Computed values

## MgZnO2 (Pmma), +1% biaxial strain in the (100) plane
DFT (LDA) results
calculated E_g: 1.40 eV
lab value: Mg0.5Zn0.5O (alloy): band gap = 4.5 eV (film, metastable solid solution)